Calculated properties

| compound | space group | system | method | mean density of states in a window of roughly ±0.2 eV centred on EF [states/eV per atom] |
|---|---|---|---|---|
| ZrMoNiSi3 | Amm2 | using the ZrHfNiSi3 cell parameters | MS-B86bl | 0.494 |